DFT results

Mn2TeSe3 (space group Pm) by r2SCAN+rVV10 → mean Bader atomic volume of manganese 10.8 Å³, mean Bader atomic volume of tellurium 30.9 Å³, mean Bader atomic volume of selenium 26.9 Å³